First-principles data

the HfPd2Si2 (100) surface (I4/mmm, No. 139) (5.8 Å film) was studied in DFT-r2SCAN, where its theoretical band gap equals 0.00 eV.
Within DFT-r2SCAN, Ba substituting for Cs in Cs2NaCeCl6 (Fm-3m) (1 in 8) is found to have a net spin magnetization integrated over the cell of 5 μB and a largest local spin magnetic moment μ_spin of 1.202 μB.
Within DFT-r2SCAN, Sc on the Ti site (ScTi) in TaTiW4 (Cmmm, No. 65) (1 in 6) is found to have a lattice parameter along the a axis of 4.494 Å, a cell length b of 9.687 Å, a lattice constant c of 4.495 Å, a mean distance between the dopant and its 8 nearest neighbours of 2.833 Å and a relative change in mean atomic volume of 0.651 %.
Within DFT-r2SCAN, the Ni5Sc4Sr (110) surface (P4/mmm, No. 123) (9.0 Å film) is found to have a mean NN distance of 2.581 Å, a slab thickness d between the centres of the outermost atoms of 8.244 Å and a minimum interatomic distance of 2.445 Å.
Within MACE-MPA-0 (machine-learned potential), InO6ReSr2 (P21/c, No. 14) is found to have a bulk modulus B0 of 130 GPa.
Within DFT-HSE06, a (100) film of CsHSe (about 10 Å thick (on the ordered crystal's own axes), with Rb for the outermost Cs) is found to have a theoretical direct band gap of 3.490 eV.
Bi on the Se site (BiSe) in FrScSe2 (P63/mmc, No. 194) (1 in 16) was studied in B1WC (remark: doubtful), where its net spin magnetization integrated over the cell equals 0.000 μB and its largest local spin magnetic moment μ_spin equals 0.000 μB.
Within evGW0@r2SCAN, a neutral native O interstitial (O_i) in Ba4C2CuNaO10 (I-42m, No. 121) (36-atom cell) is found to have a theoretical widest DOS gap near the Fermi level EF of 4.003 eV and a theoretical HOMO-LUMO gap of 4.003 eV.
A neutral native O interstitial (O_i) in In2O5Ti (Cmcm, No. 63) (48-atom cell) was studied in HSEsol, where its theoretical widest DOS gap near the Fermi level EF equals 4.157 eV and its theoretical HOMO-LUMO gap equals 4.157 eV.
Within DFT-r2SCAN, the Co3Ge2 (10-11) surface (R-3m, No. 166) (16.6 Å film) is found to have a density of states within about 0.2 eV of the Fermi energy of 0.662 states/eV per atom, a spin polarisation of the electronic states near the Fermi level of -26.54 % and a largest local spin magnetic moment μ_spin of 1.894 μB.
Ag substituting for Sn in SnGeBi2Se5 (Cm) (1 in 4) was studied in DFT-PBEsol, where its theoretical HOMO-LUMO gap equals 0.000 eV and its theoretical widest DOS gap near the Fermi level EF equals 0.250 eV.
BiGeLiTe3 (P3m1, No. 156) was studied in vdW-DF3-opt2, where its theoretical direct band gap equals 0.985 eV.